DFT-r2SCAN gives Ag<sub>2</sub>Al<sub>2</sub>STe<sub>2</sub>Se in C2 a m<sub>e</sub>* of 0.19 m₀.